1. Ti3Al0.75Ga0.25 [P63/mmc, no. 194], randomly mixed alloy: DFT-r2SCAN average Ti–Al bond length 2.85 Å, average Ti–Ga bond length 2.84 Å
2. orthorhombic MoRuP(1 0 0) surface [Pnma, no. 62], P termination above Ru: DFT-r2SCAN outward relaxation of surface P atoms relative to the slab center -0.36 Å
3. monoclinic HfZrO4 [Pc, no. 7], Mg-Si pair (Mg_Hf–Si_Hf), an ordered alloy: PBE0 (remark: the host may rearrange around Mg_Hf–Si_Hf(0)) (2-/0) defect level above the top of the valence band 2.01 eV
4. orthorhombic Rb2Pd3Se4 [Fddd, no. 70], H at an interstitial site, in the growth that favours it most: r²SCAN+rVV10 with HSE06 band edges energy of defect formation with the Fermi level at the gap centre 1.82 eV
5. NdMoO4Br [P-1], Nd vacancy, site 2i at 0.14 0.13 0.73: DFT-HSE06 (remark: 4f levels left out) (-/+) defect level above the top of the valence band 0.54 eV, (-/+) defect level below the bottom of the conduction band 2.52 eV, (2-/-) defect level above the top of the valence band 1.58 eV, (2-/-) defect level below the bottom of the conduction band 1.49 eV, (3-/2-) defect level above the top of the valence band 1.74 eV, (3-/2-) defect level below the bottom of the conduction band 1.32 eV
6. tetragonal AgCd2GaSe4 [I-42m, no. 121], Ga on the Cd site: r²SCAN+rVV10 with HSE06 band edges (0/+) defect level above the top of the valence band 1.43 eV, (0/+) defect level below the bottom of the conduction band 0.01 eV
7. Sr2AuGa7 [P4mm], (100) surface, ending in SrAuGa3 over SrGa4: DFT-r2SCAN work function 3.81 eV
8. orthorhombic Ba4GeSiS8(0 1 0) surface [Pmc21, no. 26], Ba termination above 2 S: r²SCAN+rVV10 calculated Eg(surface) 2.83 eV
9. WSeS [P-6m2], S vacancy: DD-RSH-CAM (-/0) defect level above the top of the valence band 1.00 eV, (-/0) defect level below the bottom of the conduction band 0.25 eV
10. monoclinic Ga2O3, Li-Si pair (Li_Ga–Si_Ga): DFT-HSE06 (0/+) defect level above the top of the valence band 1.11 eV, (0/+) defect level below the bottom of the conduction band 3.07 eV, (-/0) defect level above the top of the valence band 1.33 eV, (-/0) defect level below the bottom of the conduction band 2.85 eV
11. monoclinic Ba2Zr6O13(0 1 0) surface [C2/m, no. 12], Ba2Zr6O13 termination above Ba2Zr6O13: DFT-r2SCAN mean of the two principal surface stresses (tension positive) 0.4 N/m
12. Sc0.233Hf0.767Ru [Pm-3m], random alloy: DFT-r2SCAN heat of mixing -48.0 meV/atom, enthalpic interaction parameter -0.537 eV per shared site, density ρ 12.33 g/cm³, volume expansion relative to Vegard's rule 0.0 %
13. ScVO2(SeO3)2 [P21/c], V on Sc's site, in the growth that favours it most: r²SCAN with HSE06 band edges energy of defect formation with the Fermi level at the gap centre 1.05 eV
14. Cu2GaAlSe2S2 [C2], N on S's site, in the growth that favours it most: r²SCAN with HSE06 band edges (remark: further charges may be stable) energy of defect formation with the Fermi level at the gap centre 1.76 eV
15. Ga4TiO8 [C2/m], Cl on O's site, site 4i at 0.44 0 0.08: r²SCAN with HSE06 band edges (remark: further charges may be stable) (0/+) defect level above the top of the valence band 3.48 eV, (0/+) defect level below the bottom of the conduction band 0.78 eV
16. zircon (ZrSiO4), F-N pair (F_O–N_O): DFT-HSE06 (remark: F_O–N_O(+5) may not be converged; the host may rearrange around F_O–N_O(+5)) metastable (4+/5+) defect level above the top of the valence band 1.31 eV, metastable (4+/5+) defect level below the bottom of the conduction band 5.14 eV